DFT results

Crystal & Space group & System & Functional & Result \\
\hline
Hf2TiO6 & P42/mnm & (001) surface, 9.4 Å film & HLE17 & ionization potential (IP) 6.59 eV \\
hexagonal Zr3Hf3GeSi2 & P-62m & - & LDA & average DOS within approximately ±0.4 eV of the Fermi level 0.690 states/eV per atom \\
tetragonal YOs2Si2(100) & I4/mmm & 8.2 Å film & r2SCAN+SOC & average DOS within approximately ±0.2 eV of the Fermi level 0.738 states/eV per atom \\
monoclinic RuNiGeSi(001) & P2_1 & 9.3 Å film & PBEsol & E_vac − EF 4.54 eV \\